First-principles data

H_i in a-InGaZnO₄ (quench rate 3 K/ps), q = -1, hydroxyl site: O coordinated by Ga (1.97 Å), In (2.23 Å), In (2.58 Å), next O 1.71 Å away from H by r2SCAN (remark: a learned potential made the glass; this method's wavenumbers just missed their lab check) -> ω(O-H), harmonic stretch 3192 1/cm, length of the O–H bond 0.993 Å, QB(H) 0.60 e
interstitial hydrogen in amorphous indium gallium zinc oxide (In:Ga:Zn = 3:2:1), charge state q = -1, hydroxyl with r(O–In) = 2.04, 2.16 Å and r(H···O) = 1.76 Å to the next O by r2SCAN (remark: a learned potential made the glass; this method's wavenumbers just missed their lab check) -> ω(O-H), harmonic stretch 3319 1/cm, length of the O–H bond 0.984 Å, QB(H) 0.62 e